Calculated properties

r2SCAN meta-GGA run on amorphous InGaZnO4 (a-InGaZnO4), O atom (bonded to 2 In and 1 Ga; 3.18 Å from the defect) at an O vacancy (charge +2; the missing O was bonded to 3 In and 1 Ga; nearest metals In at 2.1 Å, Ga at 2.3 Å, In at 2.5 Å, In at 3.0 Å and Ga at 3.3 Å) (remark: such values missed their lab check; a learned potential made the glass; includes a lasting rearrangement of the glass) finished: C_Q(¹⁷O) = 4.73 MHz, η_Q = 0.69